DFT results

1. V2S3 (vanadium(III) sulfide) (P21/m), (10-1) slab: DFT-r2SCAN (remark: on (10−1), next to S and V) activation barrier Ea for H2(ads) dissociation calculated with the r2SCAN functional 1.46 eV, r2SCAN E_act for surface dissociation of H2 (gas-phase initial state) 1.35 eV, dissociative chemisorption energy of H2 with fragments on neighbouring sites at the r²SCAN level 0.97 eV, r2SCAN saddle-point energy for H2 dissociation 1.35 eV
2. Co2ZnGa4Ge(111) surface (P2): DFT-r2SCAN (remark: on the CoGa2 side of (111), next to Co) activation barrier Ea for H2(ads) dissociation calculated with the r2SCAN functional 0.10 eV, r2SCAN saddle-point energy for H2 dissociation -0.55 eV, dissociative chemisorption energy of H2 with fragments on neighbouring sites at the r²SCAN level -0.60 eV